When interstitial Ni in β-SiC (+1 charge state with 1 unpaired e⁻) is calculated with HSE06 (partly with r2SCAN force constants) + T-matrix (remark: not checked against measurements; the defect's scattering is probably a little low; a charged defect's resonance can depend on the cell's size; leaves out scattering by the defect's spin or reorientation), the frequency of the lowest phonon-scattering resonance, sharp or broad, determined from scattering phase shifts is 4.0 THz.